* fluorinated monoclinic HfO2(-111), with 18.3 F per nm², surface Hf atom (bonded to 5 F and 3 O; 2.0 Å below the adsorbate-free surface's top heavy atom) beside intact adsorbed SiMe3(OMe), coverage 0.76 per nm²: r2SCAN ΔSCF on r2SCAN+rVV10 geometries (remark: its lab check passed, but had no case like this; the surface is metastable, as it has a lower form; a bond of the surface opens; less sure for a transition metal in a compound) ΔBE(Hf 4f7/2) vs. the substrate peak 0.78 eV, initial-state contribution to the Hf 4f7/2 core-level shift relative to the substrate peak 0.45 eV, final-state contribution to the Hf 4f7/2 core-level shift relative to the substrate peak 0.33 eV